{"compound": "AlNZr2 MAX phase", "system": "(10-10) slab, slab: large", "method": "r²SCAN", "r²SCAN adsorption energy of H [eV]": -0.98}
{"compound": "Ba3O5Ti", "space_group": "#140", "method": "r²SCAN", "electron effective mass for density of states calculations [m0]": 1.93, "hole DOS mass [m0]": 8.32, "smallest vertical gap to the next band up among states near the conduction band edge [eV]": 0.46, "minimum directional electron effective mass [m0]": 1.15, "maximum directional electron effective mass [m0]": 1.82, "splitting between the spin-up and spin-down conduction band minima [eV]": 0.00}
{"compound": "calcite-type scandium borate", "method": "r²SCAN+rVV10", "crystallographic density D_x [g/cm³]": 3.47, "E_coh [eV/atom]": 7.13, "expt.": "density = 3.45 g/cm³ (calcite type)"}
{"compound": "alpha-ferric oxide", "system": "(01-12) slab", "method": "r²SCAN+U+rVV10", "surface energy [J/m^2]": 1.55, "expt.": "Fe2O3 (R-3c): mean surface energy = 1.357 J/m²"}
{"compound": "Cd2MgSe2Te", "space_group": "#36", "system": "(010) slab", "method": "r²SCAN+rVV10", "surface energy [J/m^2]": 0.42}
{"compound": "Sr3Pd2Ga9", "space_group": "Immm", "system": "(031) surface", "method": "r²SCAN+rVV10", "surface energy [J/m^2]": 1.02}
{"compound": "O9TiV3", "space_group": "#14", "method": "r²SCAN+U", "remark": "the magnetic order is undecided", "maximum on-site magnetic moment [μB]": 0.69, "saturation magnetization [T]": 0.07, "energy of the lowest non-ferromagnetic order relative to the ferromagnetic state [meV per magnetic atom]": 0.0}
{"compound": "Cu6Th5", "space_group": "#65", "method": "r²SCAN", "volume per atom [Å3/atom]": 21.8}